At the r2SCAN level, CaMg4Sn2 in R-3m, #166 shows a ρ_calc of 3.60 g/cm³, an energy above the lowest-energy combination of other phases of 97 meV/atom, an E_coh per atom of 2.50 eV atom⁻¹ and a density of states at the Fermi level of 0.27 per eV per atom.
According to r2SCAN+rVV10, LiH5C3O4 in P21/c, #14 has a ρ_calc of 1.71 g/cm³, an energy above the lowest-energy combination of other phases of 128 meV/atom and an E_coh per atom of 4.64 eV atom⁻¹.
At the PBEsol level, CoNiAs2 in P-3m1 shows a ρ_calc of 8.21 g/cm³, an energy above the lowest-energy combination of other phases of 41 meV/atom and a density of states at the Fermi level of 0.63 per eV per atom.
At the r2SCAN+rVV10 level, Ag2MgGeSe4 in Pc shows a ρ_calc of 5.13 g/cm³, an energy above the lowest-energy combination of other phases of 27 meV/atom and an E_coh per atom of 3.40 eV atom⁻¹.
According to r2SCAN, AuSn2 in Pbca has a ρ_calc of 9.75 g/cm³, an energy above the lowest-energy combination of other phases of 8 meV/atom, an E_coh per atom of 3.40 eV atom⁻¹ and a density of states at the Fermi level of 0.32 per eV per atom. In the lab, it shows a density of 10.07 g/cm³ (ε, orthorhombic).
According to r2SCAN, Cu16ZnFe7Sn8Se32 in I-42m has a ρ_calc of 5.58 g/cm³, an energy above the lowest-energy combination of other phases of 25 meV/atom, an E_coh per atom of 3.55 eV atom⁻¹ and a density of states at the Fermi level of 0.00 per eV per atom.
At the r2SCAN level, KNaO in P4/nmm, #129 shows a ρ_calc of 2.67 g/cm³, an energy above the lowest-energy combination of other phases of 2 meV/atom and an E_coh per atom of 2.85 eV atom⁻¹.
At the r2SCAN level, Sr2Au3Sb in Fmmm, #69 shows a ρ_calc of 9.12 g/cm³, an energy above the lowest-energy combination of other phases of 43 meV/atom, an E_coh per atom of 3.58 eV atom⁻¹ and a density of states at the Fermi level of 0.33 per eV per atom.
According to r2SCAN+rVV10, PbZrO4 in I41/a, #88 has a ρ_calc of 8.31 g/cm³, an energy above the lowest-energy combination of other phases of 38 meV/atom and an E_coh per atom of 5.76 eV atom⁻¹.
According to r2SCAN+U, NaFe(TeO3)2 in Pbca, #61 has a ρ_calc of 5.14 g/cm³ and an energy above the lowest-energy combination of other phases of -9 meV/atom.
According to r2SCAN, Sc2Hf4SnSb in Amm2, #38 has a ρ_calc of 9.39 g/cm³, an energy above the lowest-energy combination of other phases of 2 meV/atom, an E_coh per atom of 5.46 eV atom⁻¹ and a density of states at the Fermi level of 0.80 per eV per atom.
At the r2SCAN level, ZrRh7 in Fm-3m, #225 shows a ρ_calc of 11.69 g/cm³, an energy above the lowest-energy combination of other phases of 4 meV/atom, an E_coh per atom of 5.84 eV atom⁻¹ and a density of states at the Fermi level of 0.86 per eV per atom.